{"compound": "unpassivated clean InN(10-10) surface", "system": "reaction N2H4(g) → NH2* + NH2* (dissociative adsorption; NH2 goes to the N atom and NH2 to the In atom) at two bonded surface atoms (bare In and bare N), 1.61 nm² cell", "method": "transition-state theory on RPBE//r²SCAN+rVV10", "remark": "r2SCAN+rVV10 missed its lab check on barriers; a higher saddle may lie on the way", "log10 of the rate of crossing the barrier in s⁻¹ (from the gas at 1 Torr, per free site, 550 °C)": -6.8, "log10 of the rate of crossing the barrier in s⁻¹ (from the gas at 1 Torr, per free site, 700 °C)": -5.0, "log10 of the rate constant of crossing the barrier in s⁻¹ (from the adsorbed state, 400 °C)": -4.5, "log10 of the rate constant of crossing the barrier in s⁻¹ (from the adsorbed state, 550 °C)": -0.6, "log10 of the rate constant of crossing the barrier in s⁻¹ (from the adsorbed state, 700 °C)": 2.0}
{"compound": "amorphous In-Ga-Zn oxide (In:Ga:Zn = 3:1:1)", "system": "O atom (bonded to 2 In and 2 Zn at 1.91 to 2.24 Å), defect-free, quenched sample 8", "method": "r²SCAN", "remark": "such values missed their lab check; a learned potential made the glass", "quadrupole coupling C_Q of ¹⁷O [MHz]": 2.36, "field-gradient asymmetry η": 0.27}